F atom elimination from SiFCl₂ upon gas-phase electron capture to leave the SiCl₂⁻ anion | ωB97M-V//ωB97X-D3(BJ) (remark: not checked against measurements) | thermochemical threshold energy at 0 K: 3.39 eV
O atom elimination from ReOCl₃ upon gas-phase electron capture to leave the ReCl₃⁻ anion | ωB97M-V//ωB97X-D3(BJ) (remark: not checked against measurements; a ground state's spin is unsure) | thermochemical threshold energy at 0 K: 3.64 eV
gas-phase dissociative ionization e⁻ + AuMe3(PMe3) → AuMe2(PMe3) + CH3⁺ + 2 e⁻ | B2GP-PLYP-D3(BJ)//ωB97X-D3(BJ) (remark: not checked against measurements) | thermochemical threshold energy at 0 K: 12.21 eV
the gas-phase dissociative electron attachment e⁻ + GeFI3 → GeI3⁻ + F | CCSD(T)//ωB97X-D3(BJ) (remark: not checked against measurements) | thermochemical threshold energy at 0 K: 1.09 eV
the gas-phase ion-pair formation e⁻ + AgH → Ag⁺ + H⁻ + e⁻ | PBE0-D3(BJ)//ωB97X-D3(BJ) (remark: not checked against measurements) | thermochemical threshold energy at 0 K: 9.21 eV
e + SiH₂BrI → I + SiH₂Br+ + 2e (dissociative ionization, gas phase) | PBE0-D3(BJ)//ωB97X-D3(BJ) (remark: not checked against measurements) | thermochemical threshold energy at 0 K: 10.98 eV
gas-phase ion-pair formation e⁻ + HfEt(NMe2)3 → Hf(NMe2)3⁺ + C2H5⁻ + e⁻ | r2SCAN-D4//ωB97X-D3(BJ) (remark: not checked against measurements) | thermochemical threshold energy at 0 K: 8.63 eV
polar dissociation of an isolated SnClBr molecule to SnCl⁺ and Br⁻ by electron impact | PBE0-D3(BJ)//ωB97X-D3(BJ) (remark: not checked against measurements) | thermochemical threshold energy at 0 K: 7.32 eV
gas-phase dissociative electron attachment e⁻ + SnEtCl → SnCl + C2H5⁻ | B2GP-PLYP-D3(BJ)//ωB97X-D3(BJ) (remark: not checked against measurements) | thermochemical threshold energy at 0 K: 2.49 eV
gas-phase dissociative ionization e⁻ + nHexNH2 → CH3CH2CH2CH2CH2CH2NH⁺ (rearranged) + H + 2 e⁻, parent molecule: hexylamine | PBE0-D3(BJ)//ωB97X-D3(BJ) | thermochemical threshold energy at 0 K: 9.22 eV
dissociative ionization channel e⁻ + Si(NiPr₂) → NiPr₂⁺ + Si + 2e⁻ (gas phase, rearranged cation) | r2SCAN-D4//ωB97X-D3(BJ) (remark: not checked against measurements) | thermochemical threshold energy at 0 K: 8.99 eV
gas-phase dissociative ionization e⁻ + AlCl(NMe3) → AlCl + NMe3⁺ + 2 e⁻ | ωB97M-V//ωB97X-D3(BJ) (remark: not checked against measurements) | thermochemical threshold energy at 0 K: 8.31 eV